First-principles data

BLYP run on Cu1 Rh5 (space group C2/m) finished: DOS near EF (about ±0.2 eV) = 1.593 states/eV per atom
hybrid DFT (HSE06) run on diiron silicide(10-10) surface (space group P-62m), film 5.6 angstroms in thickness finished: DOS near EF (about ±0.2 eV) = 0.328 states/eV per atom, spin polarization near EF = -4.74 %, maximum atom-resolved spin moment = 3.066 μB
DFT (PBEsol) run on Mn2 Pt3 Ti1(010) surface (space group Cmmm), film 17.7 angstroms in thickness (remark: not the ground state) finished: DOS near EF (about ±0.2 eV) = 0.698 states/eV per atom, spin polarization near EF = -29.42 %, maximum atom-resolved spin moment = 4.156 μB
DFT (PBEsol) run on FeNiSe4 (space group P21/c), (010) surface, 11.6 Å film finished: DOS near EF (about ±0.2 eV) = 0.616 states/eV per atom, maximum atom-resolved spin moment = 0.000 μB
hybrid DFT (HSE06) run on Mg1 Sc5 Se6(010) surface (space group C2/m), film 11.5 angstroms in thickness finished: DOS near EF (about ±0.2 eV) = 0.436 states/eV per atom
DFT-LDA run on Co1 Mn2 V1(110) surface (space group Fm-3m), film 8.0 angstroms in thickness (remark: doubtful) finished: DOS near EF (about ±0.2 eV) = 0.959 states/eV per atom, spin polarization near EF = -22.05 %, maximum atom-resolved spin moment = 2.706 μB
HSE12s run on Cu1 Mg2 Ni1 (space group Fm-3m) finished: DOS near EF (about ±0.2 eV) = 0.317 states/eV per atom, ⟨vF⟩ = 10.74 10⁵ m/s
DFT-LDA run on Ca1 Ir2 Zr1(110) surface (space group P4/mmm), film 9.1 angstroms in thickness (remark: doubtful) finished: DOS near EF (about ±0.2 eV) = 0.833 states/eV per atom
DFT (PBEsol) run on Co1 Ge1 Sn1(110) surface (space group F-43m), film 14.5 angstroms in thickness (remark: doubtful: the k-mesh, or the interpolation on it, may be too coarse) finished: DOS near EF (about ±0.2 eV) = 0.608 states/eV per atom
AM05 run on S1 Sc1 Zr1(100) surface (space group P4/nmm), film 3.6 angstroms in thickness finished: DOS near EF (about ±0.2 eV) = 1.009 states/eV per atom
rMS-RPBEl run on Cr1 N5 Ti2 Zr2 (space group I4/mmm) finished: DOS near EF (about ±0.2 eV) = 0.386 states/eV per atom, spin polarization near EF = -0.28 %, maximum atom-resolved spin moment = 2.742 μB
r2SCAN+rVV10 run on Pt5NiGe3 (space group Amm2), (010) surface, 11.5 Å film finished: DOS near EF (about ±0.2 eV) = 0.347 states/eV per atom
rVV10 run on tantalum(IV) telluride (space group P-6m2), 2D slab, 2 ML finished: DOS near EF (about ±0.2 eV) = 0.949 states/eV per atom
hybrid DFT (HSE06) run on Ni2 Pt1 Zn3 Zr3(10-10) surface (space group P-62m), film 18.0 angstroms in thickness finished: DOS near EF (about ±0.2 eV) = 0.564 states/eV per atom
hybrid DFT (HSE06) run on Co1 Rh1(100) surface (space group I4_1/amd), film 3.6 angstroms in thickness finished: DOS near EF (about ±0.2 eV) = 0.477 states/eV per atom, spin polarization near EF = -41.30 %, maximum atom-resolved spin moment = 2.208 μB
DFT (r2SCAN) run on La1 Pd2 Sn2 (space group C2/m) finished: DOS near EF (about ±0.2 eV) = 0.501 states/eV per atom